DFT results

amorphous As2Se3 network, one CH4 molecule / rev-vdW-DF2 on r²SCAN+rVV10 geometries (remark: not checked against measurements; a learned potential made the glass) / binding energy at the deepest site in the host (free gas as zero, negative if bound, median across 5 cells) -0.10 eV